Within r2SCAN meta-GGA, a neutral Nb vacancy in NbTiZrN3 (I4mm) (30-atom cell) is found to have an average outward relaxation of the first-neighbor shell around the defect of 0.052 angstrom and a maximum host-atom displacement of 0.149 angstrom.

A neutral La vacancy in Pd2LaO4 (I41/a) (28-atom cell) was studied in r2SCAN meta-GGA, where its average outward relaxation of the first-neighbor shell around the defect equals 0.196 angstrom and its maximum host-atom displacement equals 0.262 angstrom.